Calculated properties

* hexagonal RuB2S3 [P6_322]: r2SCAN bulk modulus 153 GPa
* MnP-type tungsten phosphide [Pnma]: r2SCAN bulk modulus 229 GPa
* Pd3Ag2S [P4132]: r2SCAN bulk modulus 124 GPa
* monoclinic AcBO3 [P2_1/m]: r2SCAN bulk modulus 101 GPa
* cubic perovskite AgMgF3: r2SCAN bulk modulus 93 GPa
* cubic strontium hafnium sulfide (SrHfS3) [Pm-3m]: r2SCAN bulk modulus 82 GPa
* monoclinic aluminium tantalate (AlTaO4) [P2/c]: r2SCAN bulk modulus 231 GPa
* tetragonal LiTaN2 [I4_1/amd]: r2SCAN bulk modulus 209 GPa
* rhombohedral samarium orthoaluminate (SmAlO3) [R-3c]: r2SCAN bulk modulus 211 GPa; vs measured: SmAlO3 (perovskite, Pnma): bulk modulus 198 GPa (isotropic aggregate)
* PdPtCu [P2/m]: r2SCAN bulk modulus 207 GPa
* cubic Ba2IrTaO6 [Fm-3m]: r2SCAN bulk modulus 188 GPa
* rhombohedral Sr2AgO2At [R-3m]: r2SCAN bulk modulus 47 GPa
* monoclinic ZnBe2O3 [Cc]: r2SCAN bulk modulus 193 GPa
* BPSe2S2 [P-4]: r2SCAN+rVV10 bulk modulus 40 GPa
* spinel CuRh2S4 [Fd-3m]: r2SCAN bulk modulus 120 GPa
* tetragonal ZrGa [I4_1/amd]: r2SCAN bulk modulus 123 GPa